First-principles data

With LAK on r²SCAN geometries, we obtain for an O atom (bonded to 2 In and 2 Ga; 3.64 Å from the defect) at an O vacancy holding one H (charge +1; as H on metal; the missing O was bonded to 1 In and 2 Zn; nearest metals Zn at 1.5 Å, Zn at 1.6 Å, In at 2.5 Å, Ga at 2.9 Å and Zn at 3.4 Å) in a-InGaZnO4 (low density, 5.53 g/cc) (remark: such values missed their lab check; a learned potential made the glass) a C_Q (e²qQ/h) of ¹⁷O of 1.49 MHz.